DFT results

orthorhombic InS (Pnnm), +1.5% shear strain between [100] and [001]; SevenNet-0 (machine-learned potential) (remark: doubtful: it relaxed to a cell whose proportions differ from the given one's by over 8%); lowest optical phonon at the zone centre (negative if imaginary): 27.94 cm⁻¹
Al4In2Sb3As3 (Cm); MACE-MPA-0 (machine-learned potential); lowest optical phonon at the zone centre (negative if imaginary): 38.29 cm⁻¹
Co3PdNi2 (P3m1); EAM (force field); lowest optical phonon at the zone centre (negative if imaginary): 59.12 cm⁻¹
rutile FeF2, +1% axial strain along [001] at fixed cross-section; DFT (PBE); lowest optical phonon at the zone centre (negative if imaginary): 89.13 cm⁻¹
TiHfPb2O6 (P4mm); DFT (PBE); lowest optical phonon at the zone centre (negative if imaginary): -62.77 cm⁻¹; mean electronic relative permittivity: 6.448; long-wavelength refractive index (mean over directions): 2.539; birefringence (extraordinary less ordinary index): -0.095
cubic perovskite ZrBaO3, +2.4% biaxial strain parallel to (110); PET-MAD-S 1.6+D3(BJ) (machine-learned potential); lowest optical phonon at the zone centre (negative if imaginary): 78.60 cm⁻¹
luzonite Ga0.75Al0.25As, at p = 6 GPa; r2SCAN meta-GGA; lowest optical phonon at the zone centre (negative if imaginary): 72.80 cm⁻¹; mean electronic relative permittivity: 9.969
SiBr3 (C2/m), +3.38% [100]/[010] shear strain; rev-vdW-DF2; lowest optical phonon at the zone centre (negative if imaginary): 22.20 cm⁻¹